## ScHfTe4 in P2/m, sheet, 2L
rMS-RPBEl results
work function φ: 5.36 eV

## WMoS2Se2, Sb substituting for Se (next to 2 Mo and 1 W) in a sheet, 1 in 12
DFT-LDA results
remark: doubtful
work function φ: 6.14 eV